* monoclinic ZrO2 in P21/c, Sc on Zr's site next to Y on Zr's site, charge -1, spin 1/2, about C1 symmetry, nucleus: Y with 7 O at 2.16 to 2.36 Å, part of the defect, 2.36 Å from the atom with the most spin: r²SCAN on HSE06 geometries (remark: this charge is never the stable one) net unpaired spin inside the atomic Voronoi polyhedron -0.006 electrons
* 4H-carborundum, H–Ga defect pair (H_i–Ga_Si), 4H polytype, charge -1, spin 1/2, on the quasi-cubic site of Si, about Cs symmetry, nucleus: Si with 4 C at 1.87 to 1.91 Å and 1 H at 1.95 Å, 1.95 Å from the atom with the most spin, mean of 2 alike: DD-PBE0 on HSE06 geometries (remark: this charge is never the stable one) net unpaired spin inside the atomic Voronoi polyhedron 0.015 electrons
* baddeleyite-type hafnium(IV) oxide, Cu–Lu defect pair (Cu_i–Lu_Hf), charge -1, spin 1/2, about C1 symmetry, nucleus: Cu with 4 O at 1.96 to 2.34 Å, 3 Hf at 2.59 to 2.74 Å and 1 Lu at 2.64 Å, part of the defect and with the most spin: HSE06 (remark: this charge is never the stable one) net unpaired spin inside the atomic Voronoi polyhedron 0.264 electrons, atomic s spin population ρ_s (PAW sphere) 0.072 electrons, spin-up minus spin-down p occupation in the atom's PAW sphere 0.033 electrons, d-projected spin magnetization within the atom's PAW sphere 0.013 electrons
* zincblende indium monophosphide in F-43m, antisite P on the In sublattice, charge +1, spin 1/2, about C3v symmetry, nucleus: In with 4 P at 2.54 to 2.61 Å, 6.44 Å from the atom with the most spin, mean of 3 alike: PBEsol on HSE06 geometries (remark: its structure isn't quite that of the measured centre) net unpaired spin inside the atomic Voronoi polyhedron 0.016 electrons
* zincblende gallium monoarsenide, substitutional Ir on the Ga site, charge +1, spin 1/2, about C3v symmetry, nucleus: As with 4 Ga at 2.45 to 2.46 Å, 6.22 Å from the atom with the most spin, mean of 3 alike: PBEsol on HSE06 geometries (remark: sensitive to the k-mesh) net unpaired spin inside the atomic Voronoi polyhedron 0.018 electrons
* monoclinic gallium sesquioxide, Sn–Fe defect pair (Sn_Ga–Fe_Ga), charge +1, spin 5/2, on the Ga site with 6 O at a mean 2.00 Å and the Ga site with 6 O at a mean 2.00 Å, about C1 symmetry, nucleus: Fe with 6 O at 1.93 to 2.18 Å, part of the defect and with the most spin: HSE06 net unpaired spin inside the atomic Voronoi polyhedron 4.303 electrons, atomic s spin population ρ_s (PAW sphere) 0.013 electrons, spin-up minus spin-down p occupation in the atom's PAW sphere 0.024 electrons, d-projected spin magnetization within the atom's PAW sphere 4.226 electrons
* zircon-type hafnium(IV) silicate, Y–La defect pair (Y_Hf–La_Hf), charge 0, spin 1, about C1 symmetry, nucleus: Hf with 8 O at 2.03 to 2.29 Å, 2.09 Å from the atom with the most spin: PBEsol on HSE06 geometries (remark: the defect's images may have set the spin's place) net unpaired spin inside the atomic Voronoi polyhedron -0.008 electrons
* hexagonal lanthanum sesquioxide, Si–N defect pair (Si_La–N_O), charge +1, spin 1/2, on the O site with 6 La at a mean 2.73 Å, about Cs symmetry, nucleus: La with 6 O at 2.39 to 2.73 Å and 1 N at 2.41 Å, 2.41 Å from the atom with the most spin: r²SCAN on HSE06 geometries (remark: this charge is never the stable one) net unpaired spin inside the atomic Voronoi polyhedron 0.062 electrons
* wurtzite aluminium nitride in P63mc, Zr–Ti defect pair (Zr_Al–Ti_Al), charge 0, spin 1, about Cs symmetry, nucleus: Ti with 4 N at 1.99 to 2.10 Å, part of the defect and with the most spin: PBEsol on HSE06 geometries (remark: the ground state is unsure) net unpaired spin inside the atomic Voronoi polyhedron 0.962 electrons
* rutile (titanium(IV) oxide), Mg–Mg defect pair (Mg_Ti–Mg_Ti), charge -1, spin 1/2, about C1 symmetry, nucleus: Mg with 6 O at 1.90 to 2.07 Å, part of the defect, 2.07 Å from the atom with the most spin: r²SCAN on HSE06 geometries (remark: this charge is never the stable one) net unpaired spin inside the atomic Voronoi polyhedron -0.001 electrons
* c-elemental silicon, Li–Au defect pair (Li_i–Au_Si), charge 0, spin 1, about C3v symmetry, nucleus: Au with 4 Si at 2.36 to 2.45 Å and 1 Li at 2.48 Å, part of the defect and with the most spin: r²SCAN on HSE06 geometries (remark: the ground state is unsure) net unpaired spin inside the atomic Voronoi polyhedron 0.330 electrons
* zincblende gallium monophosphide in F-43m, substitutional Ru on the Ga site, charge -1, spin 1, about C3v symmetry, nucleus: P with 4 Ga at 2.35 to 2.37 Å, 5.95 Å from the atom with the most spin, mean of 6 alike: r²SCAN on HSE06 geometries (remark: the ground state is unsure) net unpaired spin inside the atomic Voronoi polyhedron 0.025 electrons
* zincblende SiGe, substitutional Nb on the Si site, an ordered alloy, charge 0, spin 1/2, about D2d symmetry, nucleus: Nb with 4 Ge at 2.54 Å, part of the defect and with the most spin: DD-PBE0 on HSE06 geometries net unpaired spin inside the atomic Voronoi polyhedron 0.836 electrons
* ZrSiO4 in I41/amd, N on O's site next to Y on Zr's site, charge 0, spin 1, about Cs symmetry, nucleus: Si with 3 O at 1.58 to 1.60 Å and 1 N at 1.78 Å, 1.78 Å from the atom with the most spin: r²SCAN on HSE06 geometries net unpaired spin inside the atomic Voronoi polyhedron -0.006 electrons
* cubic Y2O3 in Ia-3, Hf on Y's site next to Zr on Y's site, charge +1, spin 1/2, on the Y site with 6 O at a mean 2.28 Å and the Y site with 6 O at a mean 2.28 Å, about C1 symmetry, nucleus: Y with 6 O at 2.24 to 2.36 Å, 3.83 Å from the atom with the most spin: HSE06 net unpaired spin inside the atomic Voronoi polyhedron 0.084 electrons, atomic s spin population ρ_s (PAW sphere) 0.002 electrons, spin-up minus spin-down p occupation in the atom's PAW sphere 0.012 electrons, d-projected spin magnetization within the atom's PAW sphere 0.042 electrons, f-orbital spin population in the atom's PAW sphere 0.004 electrons
* wurtzite gallium mononitride in P63mc, Mn–Al defect pair (Mn_Ga–Al_Ga), charge +1, spin 3/2, about C1 symmetry, nucleus: Al with 4 N at 1.88 to 1.90 Å, part of the defect, 3.21 Å from the atom with the most spin: r²SCAN on HSE06 geometries net unpaired spin inside the atomic Voronoi polyhedron 0.014 electrons
* diamond-cubic germanium, S–Bi defect pair (S_Ge–Bi_Ge), at the measured lattice, charge 0, spin 1/2, about Cs symmetry, nucleus: Ge with 4 Ge at 2.45 Å, 6.15 Å from the atom with the most spin, mean of 2 alike: r²SCAN on HSE06 geometries (remark: this charge is never the stable one; sensitive to the k-mesh) net unpaired spin inside the atomic Voronoi polyhedron 0.027 electrons
* cubic magnesium monoxide (MgO) in Fm-3m, substitutional Pb on the Mg site, charge +1, spin 1/2, about Oh symmetry, nucleus: Pb with 6 O at 2.24 Å, part of the defect and with the most spin: HSE06 net unpaired spin inside the atomic Voronoi polyhedron 0.294 electrons, atomic s spin population ρ_s (PAW sphere) 0.334 electrons, spin-up minus spin-down p occupation in the atom's PAW sphere -0.024 electrons, d-projected spin magnetization within the atom's PAW sphere -0.002 electrons
* hafnium zirconate (HfZrO4) in Pc, substitutional Cr on the Hf site, polar orthorhombic phase, Hf and Zr in alternate (001) planes, charge -2, spin 2, about C1 symmetry, nucleus: Hf with 7 O at 2.04 to 2.29 Å, 3.69 Å from the atom with the most spin: PBEsol on HSE06 geometries net unpaired spin inside the atomic Voronoi polyhedron 0.008 electrons
* alpha-quartz silicon(IV) oxide, Zr–C defect pair (Zr_Si–C_Si), charge -1, spin 1/2, about C1 symmetry, nucleus: C with 3 O at 1.31 to 1.38 Å, part of the defect and with the most spin: r²SCAN on HSE06 geometries (remark: a lower, rearranged state exists) net unpaired spin inside the atomic Voronoi polyhedron 0.650 electrons
* α-aluminum(III) oxide, N–Hf defect pair (N_O–Hf_Al), charge +1, spin 1/2, about C1 symmetry, nucleus: Hf with 5 O at 1.97 to 2.14 Å and 1 N at 2.16 Å, part of the defect, 2.16 Å from the atom with the most spin: r²SCAN on HSE06 geometries net unpaired spin inside the atomic Voronoi polyhedron 0.013 electrons
* sinoite (disilicon dinitride oxide), N–F defect pair (N_O–F_O), charge +1, spin 1/2, about Cs symmetry, nucleus: Si with 1 O at 1.62 Å and 3 N at 1.71 to 1.74 Å, 4.18 Å from the atom with the most spin, mean of 2 alike: r²SCAN on HSE06 geometries net unpaired spin inside the atomic Voronoi polyhedron 0.003 electrons
* wurtzite ZnO in P63mc, vanadium (V, which isn't a vacancy) on Zn's site, charge +1, spin 1, about C3v symmetry, nucleus: V with 4 O at 1.91 to 1.92 Å, part of the defect and with the most spin: DD-PBE0 on HSE06 geometries net unpaired spin inside the atomic Voronoi polyhedron 1.844 electrons
* monoclinic indium gallium zinc oxide (InGaZnO4) in P2/m, substitutional Tc on the Ga site, Ga and Zn ordered in rows, charge 0, spin 2, about Cs symmetry, nucleus: Tc with 5 O at 2.00 to 2.20 Å, part of the defect and with the most spin: HSE06 net unpaired spin inside the atomic Voronoi polyhedron 3.223 electrons, atomic s spin population ρ_s (PAW sphere) 0.019 electrons, spin-up minus spin-down p occupation in the atom's PAW sphere 0.026 electrons, d-projected spin magnetization within the atom's PAW sphere 2.887 electrons, f-orbital spin population in the atom's PAW sphere 0.002 electrons